DFT-r2SCAN run on tetragonal GeNi12Sb3 [P4/mmm] finished: cell volume per atom = 12.2 Å³ per atom
DFT-r2SCAN run on Ni4Zn3Ge [Im-3m] finished: cell volume per atom = 11.7 Å³ per atom